formula & space group & system & theory & result \\
\hline
In & - & (111) film, about 9 Å thick, with Ag for the outermost In & revPBE & DOS near EF (about ±0.2 eV) 0.356 states/eV per atom \\
Nb3Mo4(100) & C2/m, No. 12 & thickness t = 10.1 Å & PET-MAD-S 1.6 (machine-learned potential) & surface energy 3.04 J/m^2 \\